1. Ta-V-W-Ru compound TaVWRu [P4mm, #99], -1.5% strain applied along the [110] axis: MS0 V/N 14.9 Å³ per atom